Task: estimate the DFT-HSE06 result for the (001) MoRb2O2S2 surface (space group C2/c) (12.7 Å slab).
Answer: calculated VBM–CBM gap 3.4 eV

Q: What does DFT-HSE06 give for the (11-20) surface of SrMgZn2Ge2 (space group P-3m1) (8.6 Å film)?
A: The calculated VBM–CBM gap is 0.3 eV.

Q: What does DFT (LDA) give for a (10-10) slab of CuTi6Te2 (~12 Å thick, indexed on the ordered crystal's axes)?
A: The calculated VBM–CBM gap is 0.0 eV.

Q: What does DFT-PBEsol give for the (100) ZnPt5Sc2 surface (space group Pbam) (13.9 Å slab)?
A: The calculated VBM–CBM gap is 0.0 eV.

Q: What does SCAN give for AlB2P2As (space group I-4m2)?
A: The calculated VBM–CBM gap is 0.9 eV.

Q: What does N12 give for MoO3 (space group Cc) (remark: doubtful)?
A: The calculated VBM–CBM gap is 2.2 eV.
Measurements on MoO3 (α) find a band gap of 3.0 eV (approximate, reported values vary from 2.7 to 3.2 eV).

Q: What does DFT-HSE06 give for WTa2Si2 (space group P4/mbm)?
A: The calculated VBM–CBM gap is 0.0 eV.

Task: estimate the DFT-HSE06 result for Sc3Y5As2P6 (space group R-3m).
Answer: calculated VBM–CBM gap 0.0 eV

Task: estimate the r²SCAN+SOC result for the (110) InPtY2 surface (space group P4/mmm) (10.0 Å slab).
Answer: calculated VBM–CBM gap 0.0 eV

Q: What does BLYP give for the (10-10) Mg2BaLi2Si2 surface (space group R-3m) (5.2 Å slab)?
A: The calculated VBM–CBM gap is 0.0 eV.

Task: estimate the HISS result for the (11-20) InZnAsSe surface (space group R3m) (16.7 Å slab).
Answer: calculated VBM–CBM gap 1.8 eV

Q: What does DFT-HSE06 give for SnVTi2 (space group P4/mmm)?
A: The calculated VBM–CBM gap is 0.0 eV.

Task: estimate the HISS result for the (11-20) surface of GeSi3C (space group R-3m) (7.2 Å film).
Answer: calculated VBM–CBM gap 0.0 eV

Task: estimate the DFT-PBEsol result for the (110) Au3Nb2 surface (space group I4/mmm) (6.1 Å slab).
Answer: calculated VBM–CBM gap 0.0 eV

Task: estimate the vdW-DF-cx result for the (100) Y2MgBaO5 surface (space group Immm) (7.5 Å slab).
Answer: calculated VBM–CBM gap 2.9 eV

Q: What does DFT-HSE06 give for the (110) Rh5Mg4Ge surface (space group P4/mmm) (6.5 Å slab)?
A: The calculated VBM–CBM gap is 0.0 eV.